DFT results

We ran HSE06@PBE on trigonal Ge₂As₂Te₅ (No. 164) (+1.5% uniaxial strain along [11-20]) (remark: doubtful: the k-points may have missed a band edge, or a crossing of bands) and found that its theoretical Eg (direct) is 0.574 eV.